Computed values

Task: estimate the the study of doping limits (r2SCAN+rVV10, against HSE06's band edges) result for monoclinic P₄S₄ [P2₁/c, monoclinic].
Answer: n-type Fermi-level limit below EC 0.70 eV

Task: estimate the the study of doping limits (r2SCAN+rVV10, against HSE06's band edges) result for BiCuOSe [P4/nmm].
Answer: n-type Fermi-level limit below EC 0.53 eV

Q: What does the study of doping limits (r2SCAN+rVV10, against HSE06's band edges) give for tetragonal CaLa₂Se₄ [I4̄2d, tetragonal]?
A: The n-type Fermi-level limit below EC is -0.07 eV, the p-type doping limit above the VBM is 1.29 eV and the larger of the doping-limit offsets EC − E_lim(n) and E_lim(p) − EV is 1.29 eV.

Q: What does the study of doping limits (r2SCAN, against HSE06's band edges) give for orthorhombic LaYO3 [Pnma]?
A: The n-type Fermi-level limit below EC is 0.98 eV.

Q: What does the study of doping limits (r2SCAN, against HSE06's band edges) give for Li3BS3 [Pnma]?
A: The n-type Fermi-level limit below EC is 1.481 eV and the p-type doping limit above the VBM is 0.70 eV.

Task: estimate the the study of doping limits (r2SCAN, against HSE06's band edges) result for Ag2CdGeTe2S2 [C2].
Answer: n-type Fermi-level limit below EC 0.23 eV and p-type doping limit above the VBM 0.29 eV

Task: estimate the the study of doping limits (r2SCAN, against HSE06's band edges) result for Ba2Si5N8 [Pmn21].
Answer: n-type Fermi-level limit below EC 0.71 eV and p-type doping limit above the VBM 0.09 eV

Task: estimate the the study of doping limits (r2SCAN, against HSE06's band edges) result for monoclinic Cu₂HgSiSeS₃ [Cm, monoclinic].
Answer: n-type Fermi-level limit below EC 0.63 eV, p-type doping limit above the VBM 0.06 eV and larger of the doping-limit offsets EC − E_lim(n) and E_lim(p) − EV 0.63 eV

Q: What does the study of doping limits (r2SCAN+rVV10, against HSE06's band edges) give for orthorhombic Sr₃Sb₄ [Fdd2, orthorhombic]?
A: The n-type Fermi-level limit below EC is -0.71 eV and the p-type doping limit above the VBM is -0.27 eV.

Task: estimate the the study of doping limits (r2SCAN, against HSE06's band edges) result for orthorhombic Zn₂TaN₃ [Cmc2₁, orthorhombic].
Answer: n-type Fermi-level limit below EC 0.30 eV, p-type doping limit above the VBM 1.26 eV and lesser of the p-type doping limit above EV and the n-type doping limit below EC 0.30 eV

Task: estimate the the study of doping limits (r2SCAN, against HSE06's band edges) result for half-Heusler ScRhTe.
Answer: n-type Fermi-level limit below EC 0.13 eV and p-type doping limit above the VBM -0.85 eV

Task: estimate the the study of doping limits (r2SCAN+rVV10, against HSE06's band edges) result for Mg2HgZn2Se5 [I-4m2].
Answer: n-type Fermi-level limit below EC 0.19 eV and p-type doping limit above the VBM -0.01 eV

Task: estimate the the study of doping limits (r2SCAN, against HSE06's band edges) result for Ga2TeSe2 [I41md].
Answer: n-type Fermi-level limit below EC 0.251 eV

Q: What does the study of doping limits (r2SCAN, against HSE06's band edges) give for cubic Mg₃ZnTe₄ [P4̄3m, cubic]?
A: The n-type Fermi-level limit below EC is 0.198 eV.

Q: What does the study of doping limits (r2SCAN, against HSE06's band edges) give for Zn5SeS4 [I-4m2]?
A: The n-type Fermi-level limit below EC is 0.11 eV, the p-type doping limit above the VBM is -0.33 eV and the larger of the doping-limit offsets EC − E_lim(n) and E_lim(p) − EV is 0.11 eV.

Task: estimate the the study of doping limits (r2SCAN, against HSE06's band edges) result for KZnP [P63/mmc].
Answer: n-type Fermi-level limit below EC -0.38 eV, p-type doping limit above the VBM -0.76 eV and lesser of the p-type doping limit above EV and the n-type doping limit below EC -0.76 eV

Task: estimate the the study of doping limits (r2SCAN+rVV10, against HSE06's band edges) result for Ag2CdSnSe3S [Cm].
Answer: n-type Fermi-level limit below EC 0.00 eV and p-type doping limit above the VBM 0.24 eV

Task: estimate the the study of doping limits (r2SCAN, against HSE06's band edges) result for tetragonal CuZn₂AlS₄ [I4̄2m, tetragonal].
Answer: n-type Fermi-level limit below EC 1.13 eV, p-type doping limit above the VBM 0.42 eV and larger of the doping-limit offsets EC − E_lim(n) and E_lim(p) − EV 1.13 eV

Q: What does the study of doping limits (r2SCAN+rVV10, against HSE06's band edges) give for orthorhombic V₂O₅ [Pnma, orthorhombic]?
A: The n-type Fermi-level limit below EC is -0.30 eV, the p-type doping limit above the VBM is 2.00 eV and the lesser of the p-type doping limit above EV and the n-type doping limit below EC is -0.30 eV.

Task: estimate the the study of doping limits (r2SCAN+rVV10, against HSE06's band edges) result for tetragonal ZnSe₂ [P4̄2₁m, tetragonal].
Answer: n-type Fermi-level limit below EC 0.21 eV, p-type doping limit above the VBM -0.29 eV and larger of the doping-limit offsets EC − E_lim(n) and E_lim(p) − EV 0.21 eV

Q: What does the study of doping limits (r2SCAN, against HSE06's band edges) give for rhombohedral Al₄C₃?
A: The n-type Fermi-level limit below EC is -0.16 eV, the p-type doping limit above the VBM is 0.10 eV and the lesser of the p-type doping limit above EV and the n-type doping limit below EC is -0.16 eV.

Task: estimate the the study of doping limits (r2SCAN, against HSE06's band edges) result for tetragonal CaCu₂O₄ [I4₁/a, tetragonal].
Answer: n-type Fermi-level limit below EC -1.551 eV and p-type doping limit above the VBM 0.57 eV

Task: estimate the the study of doping limits (r2SCAN, against HSE06's band edges) result for rock-salt CaO.
Answer: n-type Fermi-level limit below EC -0.31 eV and p-type doping limit above the VBM -0.06 eV

Q: What does the study of doping limits (r2SCAN+rVV10, against HSE06's band edges) give for orthorhombic Cd₄TeSe₃ [Pmm2, orthorhombic]?
A: The n-type Fermi-level limit below EC is -0.74 eV, the p-type doping limit above the VBM is -0.19 eV and the lesser of the p-type doping limit above EV and the n-type doping limit below EC is -0.74 eV.

Q: What does the study of doping limits (r2SCAN, against HSE06's band edges) give for CaFe2O4-type SrY₂O₄?
A: The n-type Fermi-level limit below EC is 0.34 eV, the p-type doping limit above the VBM is 0.78 eV and the lesser of the p-type doping limit above EV and the n-type doping limit below EC is 0.34 eV.

Q: What does the study of doping limits (r2SCAN, against HSE06's band edges) give for orthorhombic Sr₂La₂O₅ [Cmce, orthorhombic]?
A: The n-type Fermi-level limit below EC is 0.72 eV and the p-type doping limit above the VBM is 1.43 eV.

Q: What does the study of doping limits (r2SCAN, against HSE06's band edges) give for rhombohedral Ca₃Ta₄O₁₂F₂ [R3̄m, rhombohedral]?
A: The n-type Fermi-level limit below EC is 0.60 eV and the p-type doping limit above the VBM is 2.40 eV.

Task: estimate the the study of doping limits (r2SCAN, against HSE06's band edges) result for tetragonal Sr₂CuGaO₃S [P4/nmm, tetragonal].
Answer: n-type Fermi-level limit below EC 1.11 eV, p-type doping limit above the VBM -0.19 eV and lesser of the p-type doping limit above EV and the n-type doping limit below EC -0.19 eV

Task: estimate the the study of doping limits (r2SCAN, against HSE06's band edges) result for chalcopyrite CdSnP2 [I-42d].
Answer: n-type Fermi-level limit below EC -0.38 eV and p-type doping limit above the VBM 0.15 eV

Q: What does the study of doping limits (r2SCAN+rVV10, against HSE06's band edges) give for tetragonal K₂Na₂OBr₂ [I4/mmm, tetragonal]?
A: The n-type Fermi-level limit below EC is -0.45 eV.

Q: What does the study of doping limits (r2SCAN, against HSE06's band edges) give for rhombohedral HgCd₄S₅ [R3m, rhombohedral]?
A: The n-type Fermi-level limit below EC is -0.48 eV and the p-type doping limit above the VBM is 0.22 eV.

Task: estimate the the study of doping limits (r2SCAN+rVV10, against HSE06's band edges) result for orthorhombic ZnSnN₂ [Pna2₁, orthorhombic].
Answer: n-type Fermi-level limit below EC -0.97 eV, p-type doping limit above the VBM 0.90 eV and lesser of the p-type doping limit above EV and the n-type doping limit below EC -0.97 eV